PdNiTe in Pnma, (010) surface, 5.6 Å film by HSE06 -> D(E) averaged from about 0.2 eV below to about 0.2 eV above EF 0.361 states/eV per atom
TiNb3C2As2 in P3m1, (11-20) surface, 4.9 Å film by r2SCAN -> D(E) averaged from about 0.2 eV below to about 0.2 eV above EF 0.477 states/eV per atom
(110)-oriented Co₄NiPd surface in Amm2, #38, 4.3 Å film by AM05 -> D(E) averaged from about 0.2 eV below to about 0.2 eV above EF 1.257 states/eV per atom, spin polarisation in the vicinity of the Fermi level -76.95 %, largest local spin magnetic moment μ_spin 1.905 Bohr magnetons
(010)-oriented CaSe₆Sn₄ surface in Cmm2, #35, 8.8 Å film by r2SCAN (remark: doubtful) -> D(E) averaged from about 0.2 eV below to about 0.2 eV above EF 0.398 states/eV per atom
Pt5Al in C2/m, (100) surface, 17.2 Å film by BEEF-vdW -> D(E) averaged from about 0.2 eV below to about 0.2 eV above EF 0.829 states/eV per atom
Mn₂S₆Ta in C2/m, #12, nanosheet, 2 layers by LDA -> D(E) averaged from about 0.2 eV below to about 0.2 eV above EF 0.448 states/eV per atom, spin polarisation in the vicinity of the Fermi level -77.24 %, largest local spin magnetic moment μ_spin 2.490 Bohr magnetons
(001)-oriented N₃Sc₂Zr₂ surface in C2/m, #12, 10.9 Å film by HSE06 -> D(E) averaged from about 0.2 eV below to about 0.2 eV above EF 0.386 states/eV per atom
(110)-oriented HfN₅Y₄ surface in I4/m, #87, 21.3 Å film by PBEsol -> D(E) averaged from about 0.2 eV below to about 0.2 eV above EF 0.162 states/eV per atom
(112̄0)-oriented Ge₂MgSrZn₂ surface in P3̄m1, #164, 10.7 Å film by r2SCAN -> D(E) averaged from about 0.2 eV below to about 0.2 eV above EF 0.103 states/eV per atom
Mg2V3O8 in C2/m, (100) surface, 14.6 Å film by PBEsol -> D(E) averaged from about 0.2 eV below to about 0.2 eV above EF 0.229 states/eV per atom, spin polarisation in the vicinity of the Fermi level 85.38 %, largest local spin magnetic moment μ_spin 0.777 Bohr magnetons
FeO₂Pt, slab model of the (112̄0) surface, about 8 Å thick (on the ordered crystal's own axes), with Co for the outermost Fe by HSE06 (remark: doubtful: the cells may be in different spin or electronic states, so their differences needn't come from the stated change) -> D(E) averaged from about 0.2 eV below to about 0.2 eV above EF 0.116 states/eV per atom, spin polarisation in the vicinity of the Fermi level 53.65 %
NbWSi2C4 in P3m1, (11-20) surface, 7.8 Å film by vdW-DF2 -> D(E) averaged from about 0.2 eV below to about 0.2 eV above EF 0.243 states/eV per atom
(110)-oriented NbSi₆TaW surface in Fmm2, #42, 8.0 Å film by r2SCAN+D3(BJ)-ATM -> D(E) averaged from about 0.2 eV below to about 0.2 eV above EF 0.394 states/eV per atom
S₄SnTa in C2/m, #12, nanosheet, 2 layers by LDA -> D(E) averaged from about 0.2 eV below to about 0.2 eV above EF 0.415 states/eV per atom
(100)-oriented Ag₂Au₆In surface in C2/m, #12, 8.7 Å film by r2SCAN -> D(E) averaged from about 0.2 eV below to about 0.2 eV above EF 0.295 states/eV per atom
IrNi₃Se₈ in P3̄m1, #164, nanosheet, 1 layer by rVV10 -> D(E) averaged from about 0.2 eV below to about 0.2 eV above EF 0.618 states/eV per atom
MgSc2Hf in R-3m by HSE06 -> D(E) averaged from about 0.2 eV below to about 0.2 eV above EF 0.910 states/eV per atom, avg. Fermi velocity vF 2.484 10⁵ m/s
(110)-oriented CoGaRuZr surface in F4̄3m, #216, 10.8 Å film by v2-sregTM -> D(E) averaged from about 0.2 eV below to about 0.2 eV above EF 0.559 states/eV per atom
Ru3B in Cmcm, (110) surface, 10.6 Å film by HSE06 -> D(E) averaged from about 0.2 eV below to about 0.2 eV above EF 0.602 states/eV per atom
(101̄0)-oriented Cu₅Mg surface in R32, #155, 6.5 Å film by r2SCAN+rVV10 -> D(E) averaged from about 0.2 eV below to about 0.2 eV above EF 0.365 states/eV per atom
LaPdRhSi₂ in I4̄m2, #119 by AM05 -> D(E) averaged from about 0.2 eV below to about 0.2 eV above EF 0.817 states/eV per atom
(010)-oriented Ba₃Ge₂Zn₄ surface in C2/m, #12, 8.8 Å film by r2SCAN+SOC -> D(E) averaged from about 0.2 eV below to about 0.2 eV above EF 0.604 states/eV per atom
CHfNbSn in P3̄m1, #164 by r2SCAN+SOC -> D(E) averaged from about 0.2 eV below to about 0.2 eV above EF 0.336 states/eV per atom
(100)-oriented IrMgP surface in Pnma, #62, 9.5 Å film by HSE06 -> D(E) averaged from about 0.2 eV below to about 0.2 eV above EF 0.278 states/eV per atom
(100)-oriented Ge₂Pd₂Y surface in I4/mmm, #139, 6.3 Å film by PBEsol -> D(E) averaged from about 0.2 eV below to about 0.2 eV above EF 0.776 states/eV per atom
(100)-oriented CuIn₃Sr surface in I4mm, #107, 4.5 Å film by optPBE-vdW -> D(E) averaged from about 0.2 eV below to about 0.2 eV above EF 0.871 states/eV per atom
Sr2IrAuIn4 in Amm2 by BEEF-vdW -> D(E) averaged from about 0.2 eV below to about 0.2 eV above EF 0.512 states/eV per atom
MgZr₂, slab model of the (101̄1) surface, about 14 Å thick, with Cd for the outermost Mg by HSE06 -> D(E) averaged from about 0.2 eV below to about 0.2 eV above EF 0.639 states/eV per atom
CaTe₃Y₂, slab model of the (010) surface, about 9 Å thick by PBEsol -> D(E) averaged from about 0.2 eV below to about 0.2 eV above EF 0.483 states/eV per atom
MoW in Fd3̄m, #227 by r2SCAN (remark: doubtful) -> D(E) averaged from about 0.2 eV below to about 0.2 eV above EF 0.455 states/eV per atom, avg. Fermi velocity vF 5.510 10⁵ m/s
(010)-oriented AgO₄Ru surface in P1̄, #2, 14.4 Å film by PBEsol -> D(E) averaged from about 0.2 eV below to about 0.2 eV above EF 0.441 states/eV per atom
CaF2-type FeSi₂ by r2SCAN -> D(E) averaged from about 0.2 eV below to about 0.2 eV above EF 0.838 states/eV per atom, avg. Fermi velocity vF 4.331 10⁵ m/s